First-principles data

m-HfO2(-111) bearing 2.3 nm⁻² terminal and 2.3 nm⁻² bridging OH, then with Cl substituted for OH at 3.1 nm⁻², recoil ejection of HfCl from the surface, collective outward surface-normal recoil of 24.47 eV on HfCl with its co-shared ligands, 6 Hf-O, 1 Hf-Cl and 1 Cl-Hf substrate bonds, Hf 2.51 Å below the highest atom, 1.31 nm² cell, 0 K, one trajectory, ejecta = kicked atoms and ligands that came along, less those that separated | r2SCAN molecular dynamics | kinetic energy of the departing fragment along the normal (at 95.8 fs) 8.21 eV | kinetic energy of the departing fragment along the normal (at 115.3 fs) 5.91 eV | kinetic energy of the departing fragment along the normal (at 137.8 fs) 5.28 eV | kinetic energy of the departing fragment along the normal (at 161.8 fs) 4.49 eV | kinetic energy of the departing fragment along the normal (at 187.3 fs) 3.74 eV | kinetic energy of the departing fragment along the normal (at 214.3 fs) 3.80 eV